Simulation summary

DD-RSH-CAM predicts that a Bi substitutional on Ti in rhombohedral barium titanate has a nearest-neighbour Bi–O distance, charge state +1 of 2.05 Å, an off-center distance of the Bi dopant, charge state +1 of 0.17 Å, a nearest-neighbour Bi–O distance, charge state -1 of 2.22 Å and an off-center distance of the Bi dopant, charge state -1 of 0.12 Å.
DFT-HSE06 gives Bi on Ge's site in rutile GeO2 (P42/mnm) a nearest-neighbour Bi–O distance, charge state +1 of 2.02 Å, an off-center distance of the Bi dopant, charge state +1 of 0.00 Å, a nearest-neighbour Bi–O distance, charge state 0 of 2.10 Å, an off-center distance of the Bi dopant, charge state 0 of 0.00 Å, a nearest-neighbour Bi–O distance, charge state -1 of 2.16 Å and an off-center distance of the Bi dopant, charge state -1 of 0.16 Å.
DFT-r2SCAN gives a Bi substitutional on Ti in tetragonal lead titanate (P4mm) a nearest-neighbour Bi–O distance, charge state +1 of 2.02 Å, an off-center distance of the Bi dopant, charge state +1 of 0.16 Å, a nearest-neighbour Bi–O distance, charge state -1 of 2.20 Å and an off-center distance of the Bi dopant, charge state -1 of 0.15 Å.